Crystal	Space group	System	Theory	Remark	d<sub>NN</sub>(Cd–N) at q = +3 [Å]	Displacement of Cd from the lattice site in charge state +3 [Å]	d<sub>NN</sub>(Cd–N) at q = +1 [Å]	Displacement of Cd from the lattice site in charge state +1 [Å]	d<sub>NN</sub>(Cd–N) at q = 0 [Å]	Displacement of Cd from the lattice site in charge state 0 [Å]
Ta3N5	Cmcm	Cd on Ta's site, on the 8f site with 6 N neighbours at a mean 2.09 Å	DD-RSH-CAM	this charge state isn't settled	2.11	0.16	2.07	0.06	2.07	0.05